DFT results

crystal  space group  method  size of the Be NMR quadrupolar coupling C_Q [MHz]  highest NQR transition frequency for Be [MHz]
ZnBeTe₂  Pna2₁  r²SCAN+rVV10  0.025  0.013